DFT results

Formula & Symmetry & Case & Theory & Remark & Isotropic hyperfine interaction with the oxygen-17 nucleus [MHz] & ¹⁷O dipolar hyperfine coupling T (A∥ = a_iso + 2T) [MHz] & Electric quadrupole interaction constant eQV_zz/h of O-17 [MHz] & Asymmetry parameter η & Voronoi spin population of the atom [electrons] & Spin-up minus spin-down s occupation in the atom's PAW sphere [electrons] \\
\hline
alpha-Al2O3 & R-3c & Zn on Al's site next to a vacancy of Al, charge -1, spin 3/2, about C1 symmetry, nucleus: O with 2 Al at 1.85 to 1.91 Å and 1 Zn at 2.14 Å, 3.12 Å from the atom with the most spin & HSE06 & the ground state is unsure & -15.9 & -38.6 & -13.9 & 0.38 & 0.761 & 0.012 \\